Q: What does PBEsol+DMFT give for CoB (Cmcm)?
A: The max. long-lived d moment (PM state) is 0.105 μB, the maximum equal-time d-shell moment is 1.409 μB and the QP mass enhancement is 1.310.

Q: What does HSE06 give for Al3VO6 (Cm)?
A: The calculated band gap is 2.69 eV.

Task: estimate the WC result for the BeZnTe2 (010) surface (Cm) (10.3 Å thick layer).
Answer: EA 3.54 eV

Q: What does PBEsol give for a sulfur-on-arsenic substitution (SAs) in Cs3As (P63cm) (site fraction 1/6)?
A: The substitution energy E_sub is -1.46 eV.

Task: estimate the HSE06 result for the (11-20) surface of Hf2S (P-3m1) (5.1 Å film) (remark: doubtful: it includes the strain energy of another functional's geometry).
Answer: γ_surf 1.84 J m⁻²

Task: estimate the r²SCAN result for LuAlF6 (Fm-3m) (remark: doubtful).
Answer: hole effective mass m_h* harmonically averaged over directions 6.939 mₑ

Q: What does PET-OMat-S (machine-learned potential) give for V9Zn2Si16 (C2) (middle pair)?
A: The defect–defect interaction energy (negative if attractive) is -0.003 eV.

Q: What does HSE06 give for a neutral vacancy on the tellurium sublattice (VTe) in Sc5Ga2Te (Fmmm) (32-atom supercell, elemental reference states) (remark: doubtful: it includes the strain energy of another functional's geometry)?
A: The defect formation energy is 3.85 eV.

Task: estimate the PBEsol result for a neutral Ir-on-La antisite in La2IrAu3Al4 (P-4m2) (30-atom cell).
Answer: near-Fermi-level density of states (DOS, window half-width ≈ 0.4 eV) 0.550 states/eV per atom

Q: What does vdW-DF2 give for a cadmium-on-zinc substitution (CdZn) (site 1 of 2) in MgTiRh4Zn2 (P4/mmm) (site fraction 1/8)?
A: The near-Fermi-level density of states (DOS, window half-width ≈ 0.4 eV) is 0.425 states/eV per atom.

Q: What does LDA give for the Ti4AlC2S (11-20) surface (P-6m2) (7.8 Å thick layer)?
A: The near-Fermi-level density of states (DOS, window half-width ≈ 0.2 eV) is 0.605 states/eV per atom.

Q: What does r²SCAN give for a zinc-on-cobalt substitution (ZnCo) (site 1 of 2) in Fe5Co3B8 (Cm) (site fraction 1/6) (remark: doubtful)?
A: The near-Fermi-level density of states (DOS, window half-width ≈ 0.4 eV) is 0.528 states/eV per atom, the electron spin polarization in an energy window around E_F is -25.88 %, the net spin magnetization integrated over the cell is 15.6 μB and the maximum local spin moment is 2.282 μB.

Q: What does optB88-vdW give for the SrZn2F6 (11-20) surface (P-31m) (10.6 Å thick layer)?
A: The ionization potential is 8.08 eV.

Q: What does r²SCAN give for Sc substituting for Ga in V2GaC (P63/mmc) (1 in 8)?
A: The near-Fermi-level density of states (DOS, window half-width ≈ 0.4 eV) is 0.592 states/eV per atom.

Q: What does LDA give for the IrAg2Zn8 (001) surface (Immm) (17.0 Å thick layer) (remark: doubtful: it includes the strain energy of another functional's geometry)?
A: The γ_surf is 1.57 J m⁻².

Q: What does LDA give for a nanosheet of TiSn4S9Se (Cm) (number of layers: 1)?
A: The ionization potential is 6.16 eV.